ordered K0.5Rb0.5CuF3 [Fm-3m] by PET-OMat-S (machine-learned potential) => atomic volume 13.9 Å3/atom
TaMoTe4 [P-6m2], +2.4% biaxial strain in the (0001) plane by DFT-LDA => atomic volume 25.1 Å3/atom
Sc2InP3 [P-6m2], at 5 GPa by r²SCAN => atomic volume 19.0 Å3/atom
ordered In0.5Ga0.125Al0.375N [P3m1] by r²SCAN => atomic volume 13.1 Å3/atom